First-principles data

crystal; space group; case; method; remark; principal ¹³C hyperfine value (smallest in size) [MHz]; principal ¹³C hyperfine value (middle in size) [MHz]; principal ¹³C hyperfine value (largest in size) [MHz]; core-polarization part of the isotropic ¹³C hyperfine coupling [MHz]
3C-silicon carbide; -; C–H defect pair (C_Si–H_i), 3C polytype, charge 0, spin 1/2, about C3v symmetry, nucleus: C with 1 H at 1.09 Å and 3 Si at 1.85 Å, 2.74 Å from the atom with the most spin; HSE06 hybrid DFT; -; 39.1; 39.1; 53.4; -4.20
sapphire (alumina); -; C–Cu defect pair (C_O–Cu_i), charge 0, spin 1/2, about C1 symmetry, nucleus: C with 4 Al at 1.90 to 1.99 Å and 1 Cu at 1.91 Å, part of the defect, 1.91 Å from the atom with the most spin; HSE06 hybrid DFT; -; -21.4; -22.0; 75.8; -35.4
C; Fd-3m; S on C's site next to S on C's site, charge +1, spin 1/2, about C2h symmetry, nucleus: C with 3 C at 1.47 to 1.55 Å and 1 S at 1.67 Å, 1.67 Å from the atom with the most spin, mean of 2 alike; HSE06 hybrid DFT; -; -3.61; -4.49; -6.70; -0.18
monoclinic hafnium oxide; P2_1/c; C–Ti defect pair (C_O–Ti_Hf), charge +1, spin 1/2, on the O site with 3 Hf at a mean 2.08 Å, about C1 symmetry, nucleus: C with 1 O at 1.39 Å, 1 Ti at 1.96 Å and 2 Hf at 2.36 to 2.68 Å, part of the defect and with the most spin; HSE06 hybrid DFT; this charge is never the stable one; 3.29; 13.9; 173; -65.5